{"formula": "clean Pt(111)", "case": "Ni atom (in C3NiO3; bonded to 3 C, and to 3 Pt of the surface) of the adsorbed product of the step Ni(CO)4 → Ni(CO)3* + CO*, θ = 0.94 nm⁻²", "xc": "r2SCAN ΔSCF on r2SCAN+rVV10 geometries", "remark": "its lab check passed, but had no case like this; the program warned about the relaxation's electronic state; its calibration, in a metal, may not carry over; the product may have lower forms; less sure for a transition metal in a compound", "Ni 2p3/2 BE (vs. EF, one-point calibration to experiment) [eV]": 853.26}